Task: estimate the transition-state theory on optB88-vdW//r²SCAN+rVV10 result for bis(ethylcyclopentadienyl)ruthenium adsorbed on a full inhibitor layer of benzotriazole (bound by benzotriazole → C6H4N3* + ½ H2; 5.0 per nm²) on clean TiN(100) surface (surface cell area 1.78 nm², p = 10 Pa) (remark: not checked against measurements; with estimated vibrations).
Answer: common logarithm of the fraction of sites occupied by the intact molecule at equilibrium at 250 °C, disregarding reactions -6.6

Task: estimate the r2SCAN meta-GGA result for an O atom (bonded to 1 In and 2 Ga; 3.00 Å from the defect) at an O vacancy holding one H (charge +1; as H on metal; the missing O was bonded to 1 In and 2 Ga; nearest metals Ga at 1.8 Å, Ga at 2.2 Å, In at 2.5 Å, Ga at 2.8 Å and In at 3.6 Å) in amorphous InGaO_x (In/Ga = 1/1) (remark: such values missed their lab check; a learned potential made the glass).
Answer: ¹⁷O quadrupolar coupling constant C_Q 5.25 MHz and asymmetry η_Q of the quadrupole coupling tensor 0.41

Task: estimate the scalar-relativistic r²SCAN result for the beryllium–indium neutral-atom pair in isolation (lowest electronic state found, unrestricted calculation).
Answer: twice the total spin projection (2S_z) at 1.5 Å 3, twice the total spin projection (2S_z) at 1.6 Å 3, twice the total spin projection (2S_z) at 1.8 Å 3, twice the total spin projection (2S_z) at 2.2 Å 1 and twice the total spin projection (2S_z) at 2.4 Å 1

Q: What does rev-vdW-DF2 give for interstitial Fe inside the layer in free-standing monolayer 2H-WSe2 (remark: the same atoms are lower as another defect; not checked against measurements)?
A: The neutral defect formation energy referenced to bcc Fe is 3.55 eV.

Q: What does ωB97M-V//r²SCAN+rVV10 give for adsorbed TiCl4 on hydroxylated bixbyite-type Y2O3(111), 3.1 bridging OH/nm² (coverage 0.52 per nm², reacted: split into TiCl3 (on O and Y) and Cl (on Y), 1 Ti-Cl bond opened) (remark: not checked against measurements; other products may be lower)?
A: The reactive adsorption energy E_ads vs. gas-phase adsorbate (more negative = stronger binding) is -5.20 eV.

Task: estimate the harmonic transition-state theory on r²SCAN+rVV10//rev-vdW-DF2 result for the surface reaction SiI3OH_ads → SiI3_ads + OH_ads on Mo3Si(110), Si termination (remark: the same calculation in rev-vdW-DF2 missed its lab check on barriers; DFT didn't follow the whole path).
Answer: log10 k_f(200 °C) in s⁻¹ -2.2, log10 k_f(300 °C) in s⁻¹ 0.5, log10 k_f(400 °C) in s⁻¹ 2.3, common logarithm of the rate constant of the back reaction in s⁻¹ per site, at 300 °C and unit coverages 0.5 and reactive sticking coefficient at 300 °C (log10) 0.0

Task: estimate the optB88-vdW//rev-vdW-DF2 result for the reaction CoCp(CO)2* → Co(cyclo[CCHCHCHCH])(CO)2* + H* on Si-terminated CoSi2(111) precovered with 1.3 Co(Cp) per nm² (A = 1.49 nm²) (remark: this method puts whole depositions too far uphill; an adsorbed state may be short-lived).
Answer: ΔE_rxn (species adsorbed separately) -0.04 eV

Task: estimate the r²SCAN on r²SCAN+rVV10 geometries result for the reaction Al-N + NH3 → Al-NH2 + H-N of one molecule with one Al-N bond in amorphous AlN network (for one 2.06 Å bond chosen for a low-energy transition state, attacked Al bonded to 5 N, leaving N bonded to 4 Al at 99°, 116° and 137° to that bond) (remark: the same calculation in r2SCAN+rVV10 missed its lab check on reaction energies; a learned potential made the glass; other bonds change too; the search is unsure in glasses with a metal).
Answer: energy of the product minus that of the free molecule plus the empty glass 0.57 eV